Simulation summary

[r²SCAN] Li2CeN2 [P-3m1, no. 164]: theoretical density = 5.02 g/cm³, energy above the lowest-energy combination of other phases = -145 meV/atom, E_coh = 4.46 eV per atom
[r²SCAN] LaPt2GeSi [P4/nmm, no. 129]: average volume per atom = 18.9 Å^3/atom
[r2SCAN+U+rVV10] K2V2HCl5 [Amm2, no. 38]: largest site-resolved magnetic moment = 1.92 Bohr magnetons, saturation magnetisation μ_0M_s = 0.00 T
[HSE06] BiCuF6 [R-3, no. 148]: calculated direct band gap = 2.09 eV, theoretical density = 4.91 g/cm³